Simulation summary

[LDA] Ag2MgPb in P63/mmc: calculated E_g = 0.00 eV
[HSE06@PBE] Zr3SiO8 in No. 10: calculated E_g = 4.65 eV
[PBE+D3(BJ)] tin monoxide in No. 31, +0.5% uniaxial deformation along [001]: calculated E_g = 1.27 eV [experimental value: unstrained SnO (P4/nmm): band gap 0.7 eV (indirect, optical absorption)]
[r²SCAN] SrCa2Cu3O6 in No. 65: calculated E_g = 0.00 eV